First-principles data

Compound, Space group, System, Theory, Remark, Result, experiment
Co8ZnCdSi6, #146, -, GGA-PBEsol, -, formation enthalpy -0.42 eV atom⁻¹, -
TiSi3TaC5, P3m1, "Zr substituting for Ta, 1 in 4", HSE, -, average DOS within approximately ±0.4 eV of the Fermi level 0.168 states/eV per atom, -
Y3Bi2S, #164, "phosphorus substitutional on bismuth (P_Bi), 1 in 8", AM05, -, average DOS within approximately ±0.4 eV of the Fermi level 0.329 states/eV per atom, -
ilmenite-type zinc metasilicate, #148, -, HSE, -, lattice parameter a 4.744 Å; c-axis lattice parameter 13.81 Å, "a = 4.746, c = 13.757 Å (ilmenite)"
FrKCl2, #166, "(11-20) slab, 9.3 Å film", PBEsol+SOC, -, E_surf 0.21 J m-2, -
Pb3SSe2, P21/m, "neutral Pb vacancy (next to 3 S and 3 Se), 24-atom cell", SCAN, -, calculated largest Eg near the Fermi energy 0.783 eV; calculated E_LUMO − E_HOMO 0.000 eV, -
Zr10In3Bi3, P-62m, "neutral N interstitial, 32-atom cell, from the pure elements", r2SCAN+SOC, doubtful: it includes the strain energy of another functional's geometry, defect formation energy -3.93 eV, -
LuO2, #12, "(010) slab, 5.3 Å film", TASK, doubtful, calculated minimum direct energy gap 3.326 eV, -
Ca2SnS4, Ama2, "neutral S interstitial, 28-atom cell", r²SCAN, -, calculated largest Eg near the Fermi energy 2.476 eV; calculated E_LUMO − E_HOMO 2.476 eV, undoped Ca2SnS4 (orthorhombic): band gap 2.32 eV
Y2GeCl2, -, "neutral vacant yttrium site (Vac_Y) in a sheet, 45-atom cell", DFT-LDA, doubtful, WF 4.73 eV, -
SrMgAu2Ge2, #164, "(11-20) slab, 11.1 Å film", HSE, doubtful: it includes the strain energy of another functional's geometry, E_surf 0.86 J m-2, -
PbBrI, #62, "antimony substitutional on lead (Sb_Pb), 1 in 8", r2SCAN+rVV10, -, net μ_spin per cell 1 Bohr magnetons; maximum site-projected spin moment 0.489 Bohr magnetons, -
IrNi3Si4, #146, "cobalt substitutional on nickel (Co_Ni), 1 in 12", r²SCAN, -, average DOS within approximately ±0.4 eV of the Fermi level 0.266 states/eV per atom, -
Cr3N, #182, "(11-20) slab, 11.5 Å film", mBEEF, doubtful: it includes the strain energy of another functional's geometry, E_surf 2.49 J m-2, -
Ti2TaWCo8Ni4, #42, -, GGA-PBEsol, -, volume 11.3 Å³/atom, -
YRhPtSi2, #129, "neutral vacant yttrium site (Vac_Y), 40-atom cell, from the pure elements", r²SCAN, -, defect formation energy 4.38 eV, -